First-principles data

r²SCAN+rVV10 with HSE06 band edges predicts that O vacancy in K5AgO2S (space group P4/mmm) (remark: further charges may be stable) has a zero phonon line (electron capture at charge +1) of 1.63 eV, a relaxation energy (electron capture at charge +1) of 0.52 eV, a mean phonon energy (electron capture at charge +1) of 46 meV, a lower bound on the Huang Rhys factor (electron capture at charge +1) of 11.3, a classical barrier to nonradiative capture (electron capture at charge +1) of 0.60 eV and an emission peak if radiative (electron capture at charge +1) of 1.11 eV.